Computed values

| crystal | symmetry | case | functional | remark | result |
|---|---|---|---|---|---|
| SiHCl₃* → SiHCl₂* + Cl* on Si-terminated C54-TiSi₂(111) with preadsorbed CH₃ at 8.8 nm⁻² | - | surface cell area 1.36 nm² | RPBE//rev-vdW-DF2 | the surface itself rearranges; the layer rearranges into a higher form than its reference, and a lower one may exist; may include a further rebuilding of the surface; a lower path may have been missed; the reactant is unbound in this method, so this means little | activation barrier from the adsorbed reactant 3.04 eV |
| Si dangling bond (three C back-bonds) near the nitrided SiO₂/4H-SiC(0001) and (000-1) interfaces | - | 0.7 Å into the 4H-SiC from interface 1, the Si face, (0001), of 4H-SiC against nitrided SiO2, total charge 0, reaction: Si-H + HF → Si-F + H2 | HISS | one path at one site in one model; the products have a lower arrangement; not checked against measurements | energy of the final state relative to the neutral passivated site alone and HF in the gas -0.87 eV |
| bulk crystalline ZrF₄ | C2/c | etch reaction ZrF4(s) + 2 PEt3(g) → ZrF4(PEt3)2(g) | ωB97M-V//r2SCAN+rVV10 | only r2SCAN+rVV10 has a lab check's verdict | overall reaction energy per atom removed 0.83 eV |
| WOCl₄(a) → WOCl₃(a) + Cl(a) on Si-terminated t-WSi₂(112) predosed to a coverage of 5.6 I atoms/nm² | - | surface cell area 1.24 nm² | RPBE//rev-vdW-DF2 | the layer has a lower arrangement that the search missed; the barrier may be too high, as the path starts above the reactants' lowest state; the saddle has no imaginary mode on a rigid slab; the surface itself rearranges; the layer rearranges into a higher form than its reference, and a lower one may exist; may include a further rebuilding of the surface; any barrier to entering the layer is left out | energy of the transition state relative to the gas-phase reactant 2.22 eV |